{"formula": "tetradymite (Bi₂Te₂S)", "sg": "R-3m, rhombohedral", "xc": "r2SCAN+rVV10", "bulk modulus [GPa]": 30}